Simulation summary

Q: What does DD-r2SCAN give for Nb on Hf's site next to a vacancy of O in monoclinic HfO2 (space group P21/c) (on the O site with 4 Hf neighbours at a mean 2.20 Å, net spin 1 μB at charge 0 and 2 μB at charge -1)?
A: The mass-weighted displacement ΔQ between the charge states (0/-1) is 1.57 amu^½ Å and the largest displacement of an atom between the charge states (0/-1) is 0.10 Å.

Task: estimate the HISS result for Mn at an interstitial site (Mn_i) in silicon (total spin moment of 4 μB in the +1 charge state and 3 μB in the 0 charge state).
Answer: mass-weighted displacement ΔQ between the charge states (+1/0) 0.99 amu^½ Å and largest displacement of an atom between the charge states (+1/0) 0.07 Å

Task: estimate the DD-r2SCAN result for an O–vacancy defect pair (O_C–V_Si) in 4H-silicon carbide (space group P63mc) (hexagonal C site plus cubic (k) Si site, M(q = 0) = 2 μ_B, M(q = -1) = 1 μ_B).
Answer: mass-weighted displacement ΔQ between the charge states (0/-1) 0.72 amu^½ Å and largest displacement of an atom between the charge states (0/-1) 0.06 Å